DFT results

Q: What does G0W0 with spin-orbit coupling give for MgSnTe$_{4}$Tl$_{2}$ (space group P4/nbm)?
A: The calculated band-gap energy is 0.6 eV.

Q: What does HSE06 hybrid DFT give for Ag$_{2}$F$_{6}$Li (space group P321)?
A: The calculated band-gap energy is 1.4 eV.

Q: What does HSE06 hybrid DFT give for CdCs$_{6}$Ge$_{8}$ (space group Fmm2)?
A: The calculated band-gap energy is 1.6 eV.

Q: What does HSE06 hybrid DFT give for MgMo$_{2}$N$_{4}$ (space group R$\bar{3}$m)?
A: The calculated band-gap energy is 1.7 eV.

Q: What does r2SCAN meta-GGA give for C$_{7}$S$_{2}$V (space group P3)?
A: The calculated band-gap energy is 0.0 eV.

Task: estimate the r2SCAN meta-GGA result for K5HfO3N (space group Pbca).
Answer: calculated band-gap energy 1.7 eV

Task: estimate the HSE06 hybrid DFT result for AcBN$_{2}$ (space group P$\bar{1}$).
Answer: calculated band-gap energy 3.1 eV

Task: estimate the r2SCAN meta-GGA result for KAgFe2S4 (space group Pc).
Answer: calculated band-gap energy 0.9 eV

Q: What does r²SCAN+rVV10 give for Al$_{2}$GeSb$_{2}$ (space group P3m1)?
A: The calculated band-gap energy is 0.0 eV.

Q: What does r2SCAN meta-GGA give for CSrTi (space group P2$_{1}$/m)?
A: The calculated band-gap energy is 0.0 eV.

Task: estimate the r2SCAN meta-GGA result for AsNbO$_{5}$ (space group P4/n).
Answer: calculated band-gap energy 3.6 eV

Task: estimate the r2SCAN meta-GGA result for AlMo$_{3}$O$_{6}$ (space group C2/m).
Answer: calculated band-gap energy 1.1 eV

Task: estimate the HSE06 hybrid DFT result for As$_{6}$I$_{2}$MgO$_{18}$Sr$_{3}$ (space group P3).
Answer: calculated band-gap energy 1.0 eV

Task: estimate the r2SCAN meta-GGA result for SrZn2MoN4 (space group P213).
Answer: calculated band-gap energy 2.8 eV

Task: estimate the HSE06 hybrid DFT result for Ge$_{2}$KTe$_{3}$Tl (space group P2$_{1}$3).
Answer: calculated band-gap energy 1.7 eV

Q: What does r2SCAN meta-GGA give for Li$_{5}$N (space group P4$_{2}$/mnm)?
A: The calculated band-gap energy is 0.0 eV.